MgSnN$_2$ (magnesium tin nitride) [No. 160] by revPBE+D3(BJ) => single-crystal elastic constant C44 42.12 GPa
Al$_2$NP [No. 160] by PBEsol => single-crystal elastic constant C44 48.22 GPa
V5MoN6 [P-6m2] by PET-OMat-S (machine-learned potential) => single-crystal elastic constant C44 205.4 GPa, ν (Hill average) 0.225, longitudinal wave velocity of the polycrystalline aggregate 9.921 km/s, isotropic aggregate V$_S$ 5.911 km/s, θ$_D$ from elastic constants 940.7 K
Li$_4$AgI$_5$ (lithium silver iodide) [No. 139] by PET-MAD-S 1.6 (machine-learned potential) => single-crystal elastic constant C44 15.93 GPa
TaW4N5 [P-6m2] by PET-OMat-S (machine-learned potential) => single-crystal elastic constant C44 91.28 GPa
ZnMn$_2$Te$_3$ (zinc manganese telluride) [No. 164] by SevenNet-l3i5 (machine-learned potential) (remark: doubtful: it relaxed to a cell whose proportions differ from the given one's by over 8%) => single-crystal elastic constant C44 10.02 GPa, ν (Hill average) 0.393, longitudinal wave velocity of the polycrystalline aggregate 2.981 km/s, isotropic aggregate V$_S$ 1.253 km/s, θ$_D$ from elastic constants 146.9 K
Fe5Pt3Ni2 [P4/mmm] by PET-OMat-S (machine-learned potential) => single-crystal elastic constant C44 121.3 GPa, ν (Hill average) 0.276, longitudinal wave velocity of the polycrystalline aggregate 4.942 km/s, isotropic aggregate V$_S$ 2.750 km/s, θ$_D$ from elastic constants 390.4 K
CdI2-type SnSe$_2$ by vdW-DF-cx => single-crystal elastic constant C44 10.10 GPa, ν (Hill average) 0.288